Calculated properties

tetragonal scandium nickel boride ScNi₆B₄ (No. 121); DFT (r2SCAN); V_zz(Sc): 0.85 ×10²¹ V/m²; Sc-site field-gradient asymmetry parameter: 0.00; unsigned quadrupole coupling constant (QCC) of Sc: 4.52 MHz; highest pure quadrupole resonance frequency of scandium: 0.970 MHz; V_zz(B): 0.58 ×10²¹ V/m²; B-site field-gradient asymmetry parameter: 0.16
trigonal NiTiAsO₆ (No. 163); r2SCAN+U; V_zz(Ni): 3.67 ×10²¹ V/m²; Ni-site field-gradient asymmetry parameter: 0.39; unsigned quadrupole coupling constant (QCC) of Ni: 14.4 MHz; highest pure quadrupole resonance frequency of nickel: 7.37 MHz; V_zz(Ti): 4.39 ×10²¹ V/m²; Ti-site field-gradient asymmetry parameter: 0.75
HfTiSbAs (P-6m2); DFT (r2SCAN); V_zz(Hf): -4.76 ×10²¹ V/m²; Hf-site field-gradient asymmetry parameter: 0.00; unsigned quadrupole coupling constant (QCC) of Hf: 388 MHz; highest pure quadrupole resonance frequency of hafnium: 83.1 MHz; V_zz(Ti): -1.49 ×10²¹ V/m²; Ti-site field-gradient asymmetry parameter: 0.00
rhombohedral BaPd₂In intermetallic (No. 166); DFT (r2SCAN); V_zz(Ba): -13.6 ×10²¹ V/m²; Ba-site field-gradient asymmetry parameter: 0.00; unsigned quadrupole coupling constant (QCC) of Ba: 77.6 MHz; highest pure quadrupole resonance frequency of barium: 38.8 MHz; V_zz(Pd): 8.91 ×10²¹ V/m²; Pd-site field-gradient asymmetry parameter: 0.00
orthorhombic CaZn₅ intermetallic (No. 63); DFT (r2SCAN); V_zz(Ca): 1.51 ×10²¹ V/m²; Ca-site field-gradient asymmetry parameter: 0.08; unsigned quadrupole coupling constant (QCC) of Ca: 1.49 MHz; highest pure quadrupole resonance frequency of calcium: 0.320 MHz
hexagonal Ca₂TaIr₃ intermetallic (No. 194); DFT (r2SCAN); V_zz(Ca): 2.42 ×10²¹ V/m²; Ca-site field-gradient asymmetry parameter: 0.00; unsigned quadrupole coupling constant (QCC) of Ca: 2.39 MHz; highest pure quadrupole resonance frequency of calcium: 0.512 MHz; V_zz(Ta): -34.4 ×10²¹ V/m²; Ta-site field-gradient asymmetry parameter: 0.00
hexagonal Ce₃TaO₆Br₃ (No. 176); r2SCAN+U; V_zz(Ta): -44.6 ×10²¹ V/m²; Ta-site field-gradient asymmetry parameter: 0.00; unsigned quadrupole coupling constant (QCC) of Ta: 3422 MHz; highest pure quadrupole resonance frequency of tantalum: 733 MHz; V_zz(O): -1.31 ×10²¹ V/m²; O-site field-gradient asymmetry parameter: 0.72
orthorhombic YMg₅In₆ intermetallic (No. 71); DFT (r2SCAN); V_zz(Y): 1.04 ×10²¹ V/m²; Y-site field-gradient asymmetry parameter: 0.99